Within r2SCAN+rVV10 on rescaled r2SCAN geometries, the V_Ti–He complex in Ti5Si3 [P63/mcm, #193] (minimum-energy V_Ti site, local environment of He: 8 Ti, 6 Si) (remark: not checked against measurements) is found to have a binding energy E_b between the vacancy and the He interstitial (zero-point vibrations omitted, positive if binding is favourable) of 0.86 eV and a trapping energy of interstitial helium at the vacancy (positive if trapping is favourable, including r2SCAN zero-point energy) of 0.85 eV.